DFT results

| crystal | symmetry | system | theory | remark | result |
|---|---|---|---|---|---|
| Au₂WS₄ | P-42m | - | DFT-LDA | - | hole mass (harmonic mean over directions) 0.665 m_e |
| MoSeTe | R3m | - | PBE+D3(BJ) | - | hole mass (harmonic mean over directions) 1.054 m_e; shear modulus (Hill average) 39.67 GPa; Young's modulus (Hill average) 95.37 GPa; elastic constant C11 159.4 GPa; elastic constant C12 36.21 GPa |
| ordered Al₀.₅Ga₀.₅Sb₀.₂₅As₀.₇₅ | Cmm2 | - | DFT (PBE) | - | hole mass (harmonic mean over directions) 0.107 m_e; energy of mixing from Al4SbAs3 and Ga4SbAs3 in the P-43m structure 2.824 meV/atom |
| Na₂LiSc₃N₃Cl₃ | Cm | - | DFT (PBEsol) | doubtful | hole mass (harmonic mean over directions) 5.308 m_e |
| MgSn₃O₄ | I4mm | - | DFT-LDA | doubtful | hole mass (harmonic mean over directions) 1.283 m_e |
| ordered In₀.₅Al₀.₅N | Cm | - | r2SCAN meta-GGA | doubtful | hole mass (harmonic mean over directions) 0.576 m_e |
| Si₂AsP₃O₁₄ | P1 | - | DFT (PBE) | - | hole mass (harmonic mean over directions) 2.486 m_e |
| SnPtS2Se2 | P2/m | - | r²SCAN+D3(BJ) | - | hole mass (harmonic mean over directions) 0.535 m_e |
| Ca₂CrMoO₈ | I-4m2 | - | PBEsol+U | doubtful | hole mass (harmonic mean over directions) 7.468 m_e |
| ordered CuIn₀.₅Al₀.₅O₂ | Pnnm | - | r2SCAN meta-GGA | doubtful | hole mass (harmonic mean over directions) 3.259 m_e |
| WSSe | P-3m1 | two-dimensional structure, 4 layers | r²SCAN+D3(BJ) | - | hole mass (harmonic mean over directions) 0.685 m_e |
| Cu2InGaO4 | P-3m1 | - | revPBE+D3(BJ) | doubtful | hole mass (harmonic mean over directions) 2.797 m_e |
| Al₄BP₅ | Cm | - | r2SCAN meta-GGA | - | hole mass (harmonic mean over directions) 0.351 m_e |
| ordered In₀.₄Al₀.₆P₀.₄As₀.₆ | R3m | - | DFT (PBEsol) | - | hole mass (harmonic mean over directions) 0.218 m_e; shear modulus (Hill average) 35.49 GPa; Young's modulus (Hill average) 91.10 GPa; elastic constant C11 124.2 GPa; elastic constant C12 46.33 GPa |
| ordered Cd₀.₈Zn₀.₂Te | Imm2 | - | r2SCAN meta-GGA | - | hole mass (harmonic mean over directions) 0.208 m_e |
| Cd4S3O | P-43m | - | DFT (PBEsol) | doubtful: the gap is so narrow that the bands may be inverted | hole mass (harmonic mean over directions) 0.151 m_e |
| ordered ZnSi₀.₂₅Ge₀.₇₅N₂ | P1 | - | PBE+D3(BJ) | - | hole mass (harmonic mean over directions) 1.181 m_e |
| Zr4S5O3 | Pm | - | r²SCAN+D3(BJ)-ATM | - | hole mass (harmonic mean over directions) 0.671 m_e |
| ordered W₀.₅Mo₀.₅O₃ | Pm | two-dimensional structure, 2 layers | DFT-LDA | - | hole mass (harmonic mean over directions) 1.200 m_e |
| Ga₆TeSe₃S₂ | Cm | - | r²SCAN+rVV10 | - | hole mass (harmonic mean over directions) 0.309 m_e |
| Ga₂BSbP₂ | P1 | - | PBE+D3 | - | hole mass (harmonic mean over directions) 0.188 m_e |
| YInH₆O₆ | P-6 | - | DFT (PBE) | doubtful | hole mass (harmonic mean over directions) 1.138 m_e |
| Zn6Te3S2Se | P-4m2 | - | PBE+D3 | - | hole mass (harmonic mean over directions) 0.231 m_e |
| ordered KTa₀.₅Nb₀.₅S₃ | Pm | - | DFT (PBEsol) | doubtful: the gap is so narrow that the bands may be inverted | hole mass (harmonic mean over directions) 0.646 m_e |